Computed values

r2SCAN run on YbGeF6 in R-3, No. 148 finished: magnetic moment per atom = 0.00 μB per atom
r2SCAN+rVV10 run on Na2Si4O9 in P6_3/m, No. 176 finished: magnetic moment per atom = 0.00 μB per atom
r2SCAN run on ilmenite-type TiSnO3 finished: magnetic moment per atom = 0.00 μB per atom
r2SCAN run on BaCaAl4Si4O16 in P-1 finished: magnetic moment per atom = 0.00 μB per atom
r2SCAN run on ZrRuB in P-62m, No. 189 finished: magnetic moment per atom = 0.00 μB per atom
vdW-DF-cx run on WMoTe4 in Cm, No. 8 finished: magnetic moment per atom = 0.00 μB per atom
r2SCAN run on NaMgCd3InO6 in C2, No. 5 finished: magnetic moment per atom = 0.00 μB per atom
r2SCAN run on Ba3MgZn2O6 in P3_112, No. 151 finished: magnetic moment per atom = 0.00 μB per atom
r2SCAN+rVV10 run on AgTa3V2O13 in P1 finished: magnetic moment per atom = 0.00 μB per atom
r2SCAN+rVV10 run on Na2Ba4C12H7 in P-3m1 finished: magnetic moment per atom = 0.00 μB per atom
r2SCAN run on Li2AgAuGa4O8 in P2/m finished: magnetic moment per atom = 0.00 μB per atom
r2SCAN+rVV10 run on Ac2MgHfS6 in P21/c finished: magnetic moment per atom = 0.00 μB per atom
r2SCAN run on SnV2O6 in C2/m, No. 12 finished: magnetic moment per atom = 0.00 μB per atom
PBEsol run on Ca9ReO9 in P4/nmm, No. 129 finished: magnetic moment per atom = 0.00 μB per atom
r2SCAN run on PtCd in P4/mmm finished: magnetic moment per atom = 0.00 μB per atom
r2SCAN run on Ni3Sb in Cmcm, No. 63 (remark: the magnetic order is undecided) finished: magnetic moment per atom = 0.19 μB per atom
r2SCAN+U+rVV10 run on Ca2CuO2I2 in P4/mcc, No. 124 finished: magnetic moment per atom = 0.00 μB per atom
r2SCAN+rVV10 run on CoNi24Bi15S16 in Pm, No. 6 (remark: the magnetic order is undecided) finished: magnetic moment per atom = 0.04 μB per atom
r2SCAN run on TlCo3S5 in C2/m, No. 12 finished: magnetic moment per atom = 0.00 μB per atom
HSEsol run on LiGdHg7Cd7Te8Se8 in P1, No. 1 finished: magnetic moment per atom = 0.22 μB per atom
r2SCAN run on ScMnP in P4/nmm, No. 129 finished: magnetic moment per atom = 1.00 μB per atom
r2SCAN+rVV10 run on InSe in I4/mcm, No. 140 finished: magnetic moment per atom = 0.00 μB per atom
r2SCAN run on Y2Ru2In in P4/mbm, No. 127 finished: magnetic moment per atom = 0.00 μB per atom
r2SCAN run on HfV26N27 in P-6m2, No. 187 finished: magnetic moment per atom = 0.00 μB per atom